Simulation summary

| Compound | Space group | Theory | Result |
|---|---|---|---|
| In3Sc12Y | P4/mmm, No. 123 | r²SCAN | In 5p orbital occupancy per atom 2.9; In 5p-band center vs. EF (occupied states) -1.91 eV |
| ZnPuF5 | C2/c | r2SCAN+U | F 2p orbital occupancy per atom 5.6; centroid of the occupied F 2p PDOS (E_VBM = 0) -5.31 eV |
| ErSe6Tb2Tl3 | C2/m, No. 12 | r2SCAN+rVV10 | hole effective mass perpendicular to the ab plane 0.16 m_e; hole effective mass along b 0.44 m_e; effective hole mass parallel to a 0.44 m_e |
| AsNbZr | I4/mmm, No. 139 | r²SCAN | real dielectric function ε1(633 nm) -0.51; optical dielectric constant (imaginary part, 633 nm) 23 |